A substitutional vanadium impurity at the silicon site in 3C-SiC (space group F-43m, no. 216) (3C polytype, charge 0, spin 1/2, about D2d symmetry, nucleus: V with 4 C at 1.96 Å, part of the defect and with the most spin) was studied in r2SCAN on HSE06 geometries (remark: not checked against measurements), where its vanadium-51 quadrupolar coupling C$_{Q}$ equals -6.50 MHz.